Computed values

Calculations on vacancy-assisted La migration in Ru₂Al₃ [I4/mmm, tetragonal] (Ru-site substitutional–vacancy pair, vacancy also on the Ru site) with DFT-r2SCAN yield a q_Bader(La) at the transition state of 0.82 e, a magnetic moment of La at the transition state of 0 μB, a relaxation volume at the saddle point of 25.7 Å^3, a d_min(La-Ru) at the TS of 2.55 Å and a d_min(La-Al) at the TS of 2.71 Å. Calculations on an O vacancy defect paired with La-site Al in A-type lanthanum(III) oxide (charge state +2, on the O site with 6 La neighbors at 2.73 Å and the O site with 4 La neighbors at 2.37–2.45 Å) with DFT-r2SCAN yield a La Bader charge (one atom, 5.6 Å from the defect center) of 2.11 e.